First-principles data

Ta2CrSe4Te2 (P3m1), In substituting for Ta (site 1 of 2), 1 in 8
functional: rVV10
lattice constant a: 3.586 Å
length of lattice vector c: 20.38 Å
mean dopant-site bond length (CN = 6): 2.848 Å

monoclinic Sn$_2$SrRb$_2$Se$_4$ (010) (No. 12), t$_{film}$ = 8.4 Å
functional: HSE12s
ionization energy: 4.35 eV

monoclinic Zn$_2$MgS$_2$Se (No. 8), neutral S-on-Se antisite defect (SSe), periodic cell with 36 atoms
functional: evGW0@r2SCAN
calculated largest gap near E$_F$: 3.698 eV
calculated HOMO-LUMO energy gap ΔE$_{HL}$: 3.698 eV

orthorhombic SnZnKCs (No. 38)
functional: r2SCAN meta-GGA
calculated largest gap near E$_F$: 0.580 eV
calculated HOMO-LUMO energy gap ΔE$_{HL}$: 0.580 eV